Task: estimate the DFT (LDA) result for IrPd3 in I4/mmm, No. 139.
Answer: electronic density of states near the Fermi level (within about 0.2 eV) 1.698 states/eV per atom and mean Fermi speed 2.623 10⁵ m/s

Q: What does DFT-HSE06 give for BaMgSb in I4/mmm, No. 139?
A: The enthalpy of formation is -0.85 eV atom⁻¹.

Q: What does DFT-r2SCAN give for ordered HgSn0.5Si0.5As2 in I-4, No. 82 (biaxially strained by -1% in the (001) plane)?
A: The strain energy is 1.266 meV/atom and the mean in-plane stress σ_∥ (positive = tensile) is -0.781 GPa.

Task: estimate the DFT-PBEsol result for ordered BeZn1.5Cd0.5Se1.5S0.5Te in P1, No. 1.
Answer: highest Γ-point phonon frequency of the simulation cell 495.3 cm^-1 and excess enthalpy over a mechanical mixture of P1 Be2Zn3CdSe4Te2 and P1 Be2Zn3CdS4Te2 1.980 meV/atom

Task: estimate the DFT (LDA) result for Y2SbSe in R-3m, No. 166.
Answer: single-crystal elastic constant C13 62.12 GPa, single-crystal elastic constant C33 118.6 GPa, single-crystal elastic constant C44 70.97 GPa, ν_VRH 0.256, longitudinal sound velocity v_l (polycrystalline) 4.764 km s⁻¹ and isotropic aggregate V_S 2.730 km s⁻¹

In the lab, unstrained ZnTe (F-43m) shows a band gap of 2.28 eV (298 K).
Task: estimate the rMS-RPBEl result for zinc-blende ZnTe (uniaxial [111] strain of +0.5%).
Answer: theoretical band gap E_g 1.31 eV

Q: What does DFT (LDA) give for Al2B3N4Sb in Imm2, No. 44?
A: The enthalpy of formation is -0.63 eV atom⁻¹.

Task: estimate the HISS result for CO2 in R-3c.
Answer: theoretical direct band gap 9.594 eV